Q: What does r2SCAN + transition-state theory with r2SCAN vibrations give for the Ti adatom on Si-terminated C54 TiSi2(011) (top atoms shifted to the lowest form found in the cut's own cell, with a the shortest axis and c the longest) (remark: this method missed its lab check on pure metals' adatoms; its lowest form is Si vacancy plus Si adatom plus Ti adatom; a lower path may exist; a lower form of the defect may exist; uses lower magnetic states in which it wasn't relaxed; this form of the face wouldn't be stable in equilibrium)?
A: The log10 D_defect (cm²/s) at 300 °C, ∥ [-100] is -14.1.

Q: What does r2SCAN + transition-state theory with r2SCAN vibrations give for a silicon self-interstitial in tetragonal tungsten silicide (WSi2) in I4/mmm, no. 139 (remark: this method missed its lab check on diffusion in compounds)?
A: The log10 of the defect diffusion coefficient along the c axis in cm²/s at 300 °C is -23.7.